Q: What does r²SCAN+rVV10 give for C₁₂H₁₂CuN₁₀O₆ (space group P1̄)?
A: The theoretical band gap Eg is 1.7 eV.

Q: What does r²SCAN give for TaV₂Pt (space group Ama2)?
A: The Ta 5d contribution to N(EF) in states per eV per Ta atom is 0.49, the V 3d contribution to N(EF) in states per eV per V atom is 1.15 and the Pt 5d contribution to N(EF) in states per eV per Pt atom is 0.30.

Q: What does r²SCAN+U give for YCu3(OH)6Cl3 (space group P-3m1)?
A: The total magnetic moment per atom is 0.0 μB per atom.

Task: estimate the HSE result for Ni₂CoSbO₆ (space group P1).
Answer: theoretical band gap Eg 2.3 eV